Simulation summary

- monoclinic LaPtGeSi (P21/m): r2SCAN separation of the closest pair of atoms 2.445 Å